First-principles data

We ran r²SCAN on CsBe2(BO3)F2 (space group R32) and found that its EFG Vzz (O) is 6.08 ×10²¹ V/m², its EFG asymmetry (O) is 0.58, its magnitude of CQ(O) is 3.76 MHz, its position of the highest-frequency peak in the oxygen NQR spectrum is 1.07 MHz, its EFG Vzz (F) is 5.52 ×10²¹ V/m² and its EFG asymmetry (F) is 0.00.

When RbBiPo2 (space group R-3m) is calculated with r²SCAN+rVV10, the energy above hull (E_hull) is 0.0 meV per atom, the cohesive energy Ec is 2.63 eV per atom, the calculated density is 7.23 g/cm³ and the formation energy with SOC is -0.462 eV per atom.

We ran HSE06 on Cs3RbAu2Sb2 (space group Pm) and found that its computed VBM–CBM gap is 1.52 eV.

We ran r²SCAN+rVV10 on K2C4O2S2·2H2O (space group P21/c) and found that its effective mass of holes at 3° to the c-axis is 0.37 m_e, its mh* (∥ b) is 2.4 m_e and its hole effective mass at 3° from the a* axis is 6.6 m_e.

When V4GeC2Sb (space group P-6m2) is calculated with r²SCAN, the real part of the dielectric function at 633 nm is -2.0 and the imaginary relative permittivity (2nk) at 633 nm is 18.

When BaAgAuIn (space group R3m) is calculated with r²SCAN, the hyperbolic spectral bandwidth Δ(ħω) is 0.00 eV and the interband ε2 averaged over 800–2500 nm is 26.

When CaRu(PO4)2 (space group C2/m) is calculated with HSE06, the computed VBM–CBM gap is 2.45 eV.

We ran r²SCAN+U+rVV10 on RbTl2WCl8 (space group P2/m) and found that its CB effective mass me* at 9° from the a* direction is 1.3 m_e, its me* (9° from [001]) is 3.5 m_e and its electron m* (∥ b) is 28 m_e.

We ran r²SCAN on HfCrSi2 (space group Pbam) and found that its atomic volume is 14.5 Å^3/atom.

When Cu6ScO8 (space group Fm-3m) is calculated with r²SCAN, the site-averaged Cu spin moment (incl. induced contributions) is 0.59 Bohr magnetons.

When Tl3Tb2DySe6 (space group C2/m) is calculated with r²SCAN+rVV10 (remark: 4f levels left out), the energy above hull (E_hull) is 0.0 meV per atom, the calculated density is 7.60 g/cm³ and the formation energy with SOC is -1.575 eV per atom.

When VFe4Pt (space group F-43m) is calculated with r²SCAN with spin–orbit coupling, the m_orb(V) for M ∥ a is -0.016 Bohr magnetons, the m_orb(Fe) for M ∥ a is 0.051 Bohr magnetons and the m_orb(Pt) for M ∥ a is 0.094 Bohr magnetons.